Sr3CaMg2Se6 (No. 5) by DFT (PBEsol) (remark: doubtful: the cell and its end members may not have kept one structure) -> Ca2MgSe3–Sr2MgSe3 mixing energy (Immm endmembers as reference) 4.300 meV atom⁻¹